Computed values

With r2SCAN meta-GGA, we obtain for Ba5Pb3 (I4/mcm, #140) a spectral reflectance R(λ) at 450 nm of 43 %, a spectral reflectance R(λ) at 550 nm of 45 %, a spectral reflectance R(λ) at 633 nm of 49 % and a spectral reflectance R(λ) at 650 nm of 48 %.
With r2SCAN meta-GGA, we obtain for LaY2Mg (P4/mmm) a spectral reflectance R(λ) at 450 nm of 62 %, a spectral reflectance R(λ) at 550 nm of 58 %, a spectral reflectance R(λ) at 633 nm of 54 % and a spectral reflectance R(λ) at 650 nm of 53 %.
Calculations on Sr2ScRhO6 (Fm-3m) with r2SCAN meta-GGA yield a spectral reflectance R(λ) at 450 nm of 9 %, a spectral reflectance R(λ) at 550 nm of 10 %, a spectral reflectance R(λ) at 633 nm of 22 % and a spectral reflectance R(λ) at 650 nm of 24 %.
With r2SCAN meta-GGA, we obtain for ScMg2Au3 (P4/mmm) a spectral reflectance R(λ) at 450 nm of 57 %, a spectral reflectance R(λ) at 550 nm of 67 %, a spectral reflectance R(λ) at 633 nm of 70 % and a spectral reflectance R(λ) at 650 nm of 70 %.
With r2SCAN meta-GGA, we obtain for BaMg5Ga3 (Cmcm, #63) a spectral reflectance R(λ) at 450 nm of 64 %, a spectral reflectance R(λ) at 550 nm of 60 %, a spectral reflectance R(λ) at 633 nm of 62 % and a spectral reflectance R(λ) at 650 nm of 62 %.
With r2SCAN meta-GGA, we obtain for BaSrNi4Sn2 (P-6m2, #187) a spectral reflectance R(λ) at 450 nm of 42 %, a spectral reflectance R(λ) at 550 nm of 49 %, a spectral reflectance R(λ) at 633 nm of 43 % and a spectral reflectance R(λ) at 650 nm of 43 %.
Calculations on SrCaFeSnO6 (F-43m, #216) with r2SCAN+U yield a spectral reflectance R(λ) at 450 nm of 13 %, a spectral reflectance R(λ) at 550 nm of 6 %, a spectral reflectance R(λ) at 633 nm of 8 % and a spectral reflectance R(λ) at 650 nm of 11 %.
With r2SCAN meta-GGA, we obtain for Pd5SnTe (P4/mmm, #123) a spectral reflectance R(λ) at 450 nm of 51 %, a spectral reflectance R(λ) at 550 nm of 56 %, a spectral reflectance R(λ) at 633 nm of 64 % and a spectral reflectance R(λ) at 650 nm of 64 %.
Calculations on La4Pd5Pt2 (P2/m, #10) with r2SCAN meta-GGA yield a spectral reflectance R(λ) at 450 nm of 45 %, a spectral reflectance R(λ) at 550 nm of 46 %, a spectral reflectance R(λ) at 633 nm of 44 % and a spectral reflectance R(λ) at 650 nm of 45 %.
Calculations on PdSn6Bi2 (P-62m) with r2SCAN+rVV10 yield a spectral reflectance R(λ) at 450 nm of 75 %, a spectral reflectance R(λ) at 550 nm of 76 %, a spectral reflectance R(λ) at 633 nm of 77 % and a spectral reflectance R(λ) at 650 nm of 76 %.
With r2SCAN meta-GGA, we obtain for YMgAu2 (Fm-3m, #225) a spectral reflectance R(λ) at 450 nm of 39 %, a spectral reflectance R(λ) at 550 nm of 59 %, a spectral reflectance R(λ) at 633 nm of 76 % and a spectral reflectance R(λ) at 650 nm of 78 %.
With r2SCAN meta-GGA, we obtain for Ni5Zn2Si (I4/mmm, #139) a spectral reflectance R(λ) at 450 nm of 48 %, a spectral reflectance R(λ) at 550 nm of 59 %, a spectral reflectance R(λ) at 633 nm of 63 % and a spectral reflectance R(λ) at 650 nm of 64 %.
Calculations on MnCoAl5 (P4/mmm, #123) with r2SCAN meta-GGA yield a spectral reflectance R(λ) at 450 nm of 50 %, a spectral reflectance R(λ) at 550 nm of 50 %, a spectral reflectance R(λ) at 633 nm of 55 % and a spectral reflectance R(λ) at 650 nm of 56 %.
With r2SCAN meta-GGA, we obtain for CuSeS (P2/m, #10) a spectral reflectance R(λ) at 450 nm of 27 %, a spectral reflectance R(λ) at 550 nm of 18 %, a spectral reflectance R(λ) at 633 nm of 23 % and a spectral reflectance R(λ) at 650 nm of 26 %.
With r2SCAN meta-GGA, we obtain for Pt2Au2Zn3 (C2/m) a spectral reflectance R(λ) at 450 nm of 52 %, a spectral reflectance R(λ) at 550 nm of 57 %, a spectral reflectance R(λ) at 633 nm of 59 % and a spectral reflectance R(λ) at 650 nm of 60 %.
With r2SCAN meta-GGA, we obtain for Sc8P3S4 (C2/m) a spectral reflectance R(λ) at 450 nm of 27 %, a spectral reflectance R(λ) at 550 nm of 29 %, a spectral reflectance R(λ) at 633 nm of 34 % and a spectral reflectance R(λ) at 650 nm of 36 %.
With r2SCAN meta-GGA, we obtain for Ta3Mo (Immm, #71) a spectral reflectance R(λ) at 450 nm of 51 %, a spectral reflectance R(λ) at 550 nm of 50 %, a spectral reflectance R(λ) at 633 nm of 54 % and a spectral reflectance R(λ) at 650 nm of 55 %.
With r2SCAN meta-GGA, we obtain for CaRhSn (P-62m) a spectral reflectance R(λ) at 450 nm of 53 %, a spectral reflectance R(λ) at 550 nm of 56 %, a spectral reflectance R(λ) at 633 nm of 63 % and a spectral reflectance R(λ) at 650 nm of 63 %.
With r2SCAN meta-GGA, we obtain for BaPt3 (R-3m, #166) a spectral reflectance R(λ) at 450 nm of 50 %, a spectral reflectance R(λ) at 550 nm of 55 %, a spectral reflectance R(λ) at 633 nm of 55 % and a spectral reflectance R(λ) at 650 nm of 55 %.
Calculations on Ag15InGa4 (P4/mmm, #123) with r2SCAN meta-GGA yield a spectral reflectance R(λ) at 450 nm of 65 %, a spectral reflectance R(λ) at 550 nm of 89 %, a spectral reflectance R(λ) at 633 nm of 90 % and a spectral reflectance R(λ) at 650 nm of 90 %.
With r2SCAN meta-GGA, we obtain for SrPtAuAl2 (P4/nmm) a spectral reflectance R(λ) at 450 nm of 66 %, a spectral reflectance R(λ) at 550 nm of 70 %, a spectral reflectance R(λ) at 633 nm of 73 % and a spectral reflectance R(λ) at 650 nm of 74 %.
With r2SCAN meta-GGA, we obtain for BaCu8Zn4 (I4/mmm, #139) a spectral reflectance R(λ) at 450 nm of 58 %, a spectral reflectance R(λ) at 550 nm of 67 %, a spectral reflectance R(λ) at 633 nm of 76 % and a spectral reflectance R(λ) at 650 nm of 76 %.
Calculations on MgInGe (P-62m, #189) with r2SCAN meta-GGA yield a spectral reflectance R(λ) at 450 nm of 73 %, a spectral reflectance R(λ) at 550 nm of 72 %, a spectral reflectance R(λ) at 633 nm of 71 % and a spectral reflectance R(λ) at 650 nm of 72 %.
Calculations on Sr2Pd4ZnIn3 (P-4m2) with r2SCAN meta-GGA yield a spectral reflectance R(λ) at 450 nm of 47 %, a spectral reflectance R(λ) at 550 nm of 70 %, a spectral reflectance R(λ) at 633 nm of 71 % and a spectral reflectance R(λ) at 650 nm of 71 %.
Calculations on DyCd (Pm-3m, #221) with r2SCAN meta-GGA yield a spectral reflectance R(λ) at 450 nm of 47 %, a spectral reflectance R(λ) at 550 nm of 48 %, a spectral reflectance R(λ) at 633 nm of 51 % and a spectral reflectance R(λ) at 650 nm of 51 %.
With r2SCAN+rVV10, we obtain for Y3CTe2 (C2/c) a spectral reflectance R(λ) at 450 nm of 35 %, a spectral reflectance R(λ) at 550 nm of 34 %, a spectral reflectance R(λ) at 633 nm of 30 % and a spectral reflectance R(λ) at 650 nm of 29 %.
With r2SCAN meta-GGA, we obtain for Pd3InSb2 (Cmcm, #63) a spectral reflectance R(λ) at 450 nm of 56 %, a spectral reflectance R(λ) at 550 nm of 64 %, a spectral reflectance R(λ) at 633 nm of 65 % and a spectral reflectance R(λ) at 650 nm of 65 %.
Calculations on MgAg6In (Amm2) with r2SCAN meta-GGA yield a spectral reflectance R(λ) at 450 nm of 77 %, a spectral reflectance R(λ) at 550 nm of 79 %, a spectral reflectance R(λ) at 633 nm of 86 % and a spectral reflectance R(λ) at 650 nm of 87 %.
Calculations on Ba2AgIn (P4/mmm) with r2SCAN meta-GGA yield a spectral reflectance R(λ) at 450 nm of 51 %, a spectral reflectance R(λ) at 550 nm of 41 %, a spectral reflectance R(λ) at 633 nm of 46 % and a spectral reflectance R(λ) at 650 nm of 49 %.
With r2SCAN+rVV10, we obtain for NaAg3Cl6 (Cmmm, #65) a spectral reflectance R(λ) at 450 nm of 12 %, a spectral reflectance R(λ) at 550 nm of 15 %, a spectral reflectance R(λ) at 633 nm of 13 % and a spectral reflectance R(λ) at 650 nm of 11 %.
With r2SCAN meta-GGA, we obtain for Pd4Pt3Ga (C2/m) a spectral reflectance R(λ) at 450 nm of 61 %, a spectral reflectance R(λ) at 550 nm of 64 %, a spectral reflectance R(λ) at 633 nm of 68 % and a spectral reflectance R(λ) at 650 nm of 69 %.
Calculations on Nb5Pt3 (Cmmm, #65) with r2SCAN meta-GGA yield a spectral reflectance R(λ) at 450 nm of 57 %, a spectral reflectance R(λ) at 550 nm of 60 %, a spectral reflectance R(λ) at 633 nm of 62 % and a spectral reflectance R(λ) at 650 nm of 63 %.